[r2SCAN] delta-Pu: dip position in the reflection spectrum = 520 nm, reflectivity at the dip wavelength = 65 %
[r2SCAN] La3Au2Zn (space group P4/mmm): dip position in the reflection spectrum = 720 nm, reflectivity at the dip wavelength = 59 %
[r2SCAN] ZrTaSb (space group No. 139): dip position in the reflection spectrum = 720 nm, reflectivity at the dip wavelength = 51 %
[r2SCAN] Sr3AuAl3Si2 (space group No. 189): dip position in the reflection spectrum = 450 nm, reflectivity at the dip wavelength = 52 %
[r2SCAN] Ti2FeRh (space group P4/mmm): dip position in the reflection spectrum = 490 nm, reflectivity at the dip wavelength = 47 %
[r2SCAN] Y2Pt4Zn3Ga (space group No. 115): dip position in the reflection spectrum = 410 nm, reflectivity at the dip wavelength = 38 %
[r2SCAN] CaRhPdGe2 (space group I-4m2): dip position in the reflection spectrum = 430 nm, reflectivity at the dip wavelength = 36 %
[r2SCAN] Y3PdPt2Sn3 (space group No. 189): dip position in the reflection spectrum = 480 nm, reflectivity at the dip wavelength = 40 %
[r2SCAN] TaMnFeAl (space group F-43m): dip position in the reflection spectrum = 520 nm, reflectivity at the dip wavelength = 45 %
[r2SCAN] Mg2AgAu (space group No. 123): dip position in the reflection spectrum = 490 nm, reflectivity at the dip wavelength = 76 %
[r2SCAN] ScPd6Cu (space group No. 225): dip position in the reflection spectrum = 620 nm, reflectivity at the dip wavelength = 54 %
[r²SCAN+rVV10] La4Sb2O (space group No. 139): dip position in the reflection spectrum = 470 nm, reflectivity at the dip wavelength = 28 %